| crystal | space group | functional | remark | theoretical band-gap energy [eV] |
|---|---|---|---|---|
| cesium tetratellurite (Cs2Te4O9) | I-42d, #122 | an optimally tuned hybrid with spin-orbit coupling | - | 4.49 |
| Mg2ZnBN3 | P6_3/mmc, #194 | DFT-HSE06 | - | 2.08 |
| ferrous orthosilicate (Fe2SiO4) | Pnma, #62 | DFT-HSE06 | - | 3.01 |
| LaSc3Nb4(PO4)8(SO4)4 | P1, #1 | r2SCANh | - | 3.95 |
| Ba24RhSn7O40 | I-4, #82 | DFT-HSE06 | - | 2.11 |
| Sr16Ge7WO32 | P1, #1 | r2SCANh | - | 2.69 |
| GeSiS4 | I-4, #82 | G0W0 with spin-orbit coupling | - | 4.03 |
| nickel germanide (NiGe) | P2_13, #198 | DFT-r2SCAN | - | 0.00 |
| Tm2Te5 | Cmcm, #63 | r2SCAN+D4 | 4f levels left out | 0.00 |
| Al4C2SeS | I-4, #82 | r2SCANh | - | 2.41 |
| K2ZrI6 | R-3, #148 | DFT-HSE06 | - | 2.69 |
| LaTa2Sb(PO4)4(SO4)2 | P1, #1 | DFT-HSE06 | - | 4.45 |